r2SCAN+rVV10 gives the etch step CF4(g) → CF3 (on 3 Mo) + F (on 3 Mo) (CF4 breaking its C-F bond) on clean Mo(110) surface (lateral cell area of 1.12 nm²) (remark: not checked against measurements) an adsorption energy before reaction (negative if bound) of -0.21 eV and a reaction energy (from the separated reactants to the product) of -2.18 eV.

RPBE//r2SCAN+rVV10 predicts that the reaction SiHCl3(g) → SiHCl2* + Cl* (dissociative adsorption) at two neighbouring top atoms (bare Si and bare Si) on otherwise hydrogen-terminated Si(111) surface (1.15 nm² slab cell) (remark: not checked against measurements) has an adsorption energy before reaction (negative if bound) of 0.20 eV and a reaction energy (from the separated reactants to the product) of -1.74 eV.

RPBE//r2SCAN+rVV10 gives the reaction O-HfBr3* + H2O → O-HfBr2(OH)* + HBr (co-reactant's ligand exchange; following O-H* + HfBr4 → O-HfBr3* + HBr; the grafted Hf is bonded to one O and one OH of the surface) on α-cristobalite SiO2(101) with 4.9 single silanols per nm² (1.63 nm² cell) (remark: not checked against measurements) an adsorption energy before reaction (negative if bound) of -0.51 eV, a reaction energy (from the separated reactants to the separated products) of 0.07 eV, a reaction energy (from the separated reactants to the adsorbed products, before desorption) of 0.36 eV and a desorption energy of the gaseous product of -0.28 eV.

rev-vdW-DF2//r2SCAN+rVV10 predicts that the reaction H(g) + CH3* → CH2* + H2(g) (abstraction by a radical) at a surface C atom on otherwise H-covered 4H-SiC(000-1) (H bonded to a neighbouring C, A = 0.98 nm² per cell) (remark: not checked against measurements) has an adsorption energy before reaction (negative if bound) of -0.10 eV, a reaction energy (from the separated reactants to the separated products) of -0.48 eV, a reaction energy (from the separated reactants to the adsorbed products, before desorption) of -0.54 eV and a desorption energy of the gaseous product of 0.06 eV.

ωB97M-V//r2SCAN+rVV10 gives the reaction OH* + EtSH → SEt* + H2O (surface group's replacement) on hydroxylated α-Al<sub>2</sub>O<sub>3</sub>(0001) surface (15.3 bridging OH nm⁻²) (1.37 nm² slab cell) (remark: not checked against measurements) an adsorption energy before reaction (negative if bound) of -0.49 eV and a reaction energy (from the separated reactants to the separated products, at the best site found) of 1.19 eV.

HSE06-D3(BJ)//r2SCAN+rVV10 gives the ligand transfer F* + AlCl(CH3)2 → Cl* + AlF(CH3)2, which hands Cl to a top Zn atom (originally bonded to 4 F and 1 O; already with 1 Cl in place of as many F) on fluorinated wurtzite ZnO(10-10), with 11.9 F per nm² (1.34 nm² cell) (remark: not checked against measurements; the surface is metastable, as it has a lower form) an adsorption energy before reaction (negative if bound) of -1.94 eV, a reaction energy (from the separated reactants to the separated products) of -0.70 eV, a reaction energy (from the separated reactants to the adsorbed products, before desorption) of -2.31 eV and a desorption energy of the gaseous product of 1.61 eV.

RPBE//r2SCAN+rVV10 gives the reaction BH3(g) → BH2* + H* (dissociative adsorption) at the two atoms of one dimer (bare Ge and bare Ge) on otherwise H-covered Ge(001)-2×1 (2.56 nm² cell) (remark: not checked against measurements) an adsorption energy before reaction (negative if bound) of -0.94 eV.

ωB97M-V//r2SCAN+rVV10 gives the ligand transfer O* + Hacac → O-H* + acac*, which hands acac to a top Mg atom (originally bonded to 5 O) on clean MgO(100) (lateral cell area of 1.41 nm²) (remark: not checked against measurements) an adsorption energy before reaction (negative if bound) of -0.97 eV and a reaction energy (from the separated reactants to the product) of -1.46 eV.

rev-vdW-DF2//r2SCAN+rVV10 predicts that the etch step *HfF2 + *O + HF(g) → *HfF2-F + *O-H (HF splitting its H-F bond; once the site has reacted with 2 HF) on pristine monoclinic HfO<sub>2</sub>(-111) (lateral cell area of 1.31 nm²) (remark: not checked against measurements) has an adsorption energy before reaction (negative if bound) of -1.07 eV.

rev-vdW-DF2//r2SCAN+rVV10 predicts that the reaction SiHCl3(g) → SiHCl2* + Cl* (dissociative adsorption; the two halves go to the two atoms of one dimer) at whichever two nearby dimer atoms give the lowest path (bare Ge and bare Ge) on bare (2×1) surface of three epitaxial Ge layers on Si(001) (2.36 nm² slab cell) (remark: not checked against measurements) has an adsorption energy before reaction (negative if bound) of -0.36 eV and a reaction energy (from the separated reactants to the product) of -1.35 eV.

HSE06-D3(BJ)//r2SCAN+rVV10 predicts that the reaction H2O(g) + CH3* → OH* + CH4(g) (exchange with a surface group; the molecule's H atom bonds to the surface group's C atom, and the rest of the molecule stays on the surface) at a surface Ga atom on otherwise clean GaN(11-20) (hydrogen attached to an adjacent nitrogen atom, in-plane cell area 1.14 nm²) (remark: not checked against measurements) has an adsorption energy before reaction (negative if bound) of -1.52 eV and a reaction energy (from the separated reactants to the separated products) of -0.05 eV.

RPBE//r2SCAN+rVV10 predicts that the etch step NF3(g) → F (on 3 Cu) + NF2 (on 1 Cu) (NF3 breaking its N-F bond) on clean Cu(111) surface (lateral cell area of 0.88 nm²) (remark: not checked against measurements) has an adsorption energy before reaction (negative if bound) of 0.28 eV and a reaction energy (from the separated reactants to the product) of -0.71 eV.

HSE06-D3(BJ)//r2SCAN+rVV10 gives the etch step CF4(g) → CF3 (on 1 Ni and 1 O) + F (on 1 Ni) (CF4 breaking its C-F bond) on clean NiO(100) (lateral cell area of 1.38 nm²) (remark: not checked against measurements; its electronic state is in doubt; no Hubbard U) an adsorption energy before reaction (negative if bound) of -0.20 eV and a reaction energy (from the separated reactants to the product) of -0.04 eV.

rev-vdW-DF2//r2SCAN+rVV10 predicts that the etch step (*N)2(*NH)Si(NH2) + H2O(g) → (*N)2Si(NH2)(OH)···*NH2 (H2O adding across the Si-N back bond (to *NH)) on β-Si<sub>3</sub>N<sub>4</sub>(0001) with 6.0 × 10^14 cm⁻² NH<sub>2</sub> and 6.0 × 10^14 cm⁻² NH (lateral cell area of 1.50 nm²) (remark: not checked against measurements) has an adsorption energy before reaction (negative if bound) of -0.40 eV and a reaction energy (from the separated reactants to the product) of 0.96 eV.

r2SCAN+rVV10 gives the etch step *AsH + HF(g) → F (on 1 Ga) + *AsH-H (HF splitting its H-F bond) on GaAs(110), with one OH on each top Ga and one H on each top As (lateral cell area of 1.35 nm²) (remark: not checked against measurements; the surface is metastable, as it has a lower form) an adsorption energy before reaction (negative if bound) of -0.89 eV and a reaction energy (from the separated reactants to the product) of -0.07 eV.

HSE06-D3(BJ)//r2SCAN+rVV10 gives the reaction SiHCl3(g) → SiHCl2* + Cl* (dissociative adsorption) at the two atoms of one dimer (bare Si and bare Si) on Si(001)-(2×1):H with one P atom in the nearest like top-layer position not directly bonded to the reaction site, which is itself not part of the H coverage (no H bonded to P, surface unit cell of 2.36 nm²) (remark: not checked against measurements) an adsorption energy before reaction (negative if bound) of -0.54 eV and a reaction energy (from the separated reactants to the product) of -2.63 eV.